Simulation summary

At the PBE level, AsNdS in No. 12 shows a density of 6.08 g/cm³, an energy above competing phases of 6 meV/atom and a states at Fermi level of 0.00 per eV per atom.
According to r²SCAN, B6Co9LaMn3 in No. 160 has an energy of formation of -0.29 eV per atom.
In experiments on AlLa3 (hexagonal, P63/mmc), the density is 5.971 g/cm³ (X-ray density). According to PBE, AlLa3 in No. 62 has a density of 5.79 g/cm³, an energy above competing phases of 78 meV/atom, a cohesive energy of 4.16 eV/atom and a states at Fermi level of 1.24 per eV per atom.
At the HSE06 level, B2BiF3O3 in No. 1 shows a volume of 12.4 Å³ per atom.
At the r²SCAN+rVV10 level, F5K2 in No. 12 shows an energy of formation of -1.79 eV per atom.
According to r²SCAN+rVV10, LiMnS3Sc in No. 182 has a largest atomic moment of 4.25 μB, a magnetisation of 0.00 T and a lead of parallel spins over the best other order of -95 meV per magnetic atom.
According to PBE, O5Pb2W in No. 107 has a density of 6.85 g/cm³, an energy above competing phases of 68 meV/atom and a cohesive energy of 5.41 eV/atom.
According to r²SCAN, 1T-Li2NiO2 has a net moment of 0.00 μB per atom.
According to r²SCAN, Fe2MnTa3 in No. 123 has a self-consistent anisotropy field in r2SCAN of 30.1 T, a self-consistent magnetic hardness κ in r2SCAN of 7.53, a self-consistent bound on the energy product in r2SCAN of 14 kJ/m³ and a magnetisation μ0M in r2SCAN of 0.27 T.
At the r²SCAN level, Cu4AsTe3 in Fmm2 shows a volume of 22.4 Å³ per atom.
According to optB86b-vdW, Ho2ScInO6 in C2/m (remark: 4f levels left out) has a calculated least direct gap of 3.13 eV.
At the r²SCAN+rVV10 level, ordered Ba0.5Sr0.5CO3 in No. 160 shows a calculated band gap of 5.04 eV.